Simulation summary

When a pair of neutral Fe and Se atoms in vacuum (lowest-energy state found, with respect to the isolated atoms) is calculated with scalar-relativistic r2SCAN (remark: not checked against measurements), the pair potential V(r) at r = 0.6 Å is 791.0 eV, the pair potential V(r) at r = 0.7 Å is 468.2 eV, the pair potential V(r) at r = 0.8 Å is 280.8 eV, the pair potential V(r) at r = 0.9 Å is 169.2 eV, the pair potential V(r) at r = 1 Å is 101.6 eV and the pair potential V(r) at r = 1.1 Å is 62.68 eV.